At the a dielectric-dependent hybrid+SOC level, a Sr$_{0.5}$Ca$_{0.5}$TiO$_{3}$/KTaO$_{3}$ heterostructure, coherently strained to (001)-oriented AgNbO$_{3}$ shows a valence band lineup (Sr$_{0.5}$Ca$_{0.5}$TiO$_{3}$ measured from KTaO$_{3}$) of 0.432 eV, a computed E$_{g}$(Sr$_{0.5}$Ca$_{0.5}$TiO$_{3}$) of 3.63 eV and a computed E$_{g}$(KTaO$_{3}$) of 3.83 eV.
At the r2SCAN+rVV10 level, an InP (110)/LaOF (100) stack shows a W$_{sep}$ of 1.22 J m⁻², a minimum distance across the interface d$_{min}$ of 2.18 angstrom and an interface dipole Δ of 2.57 eV.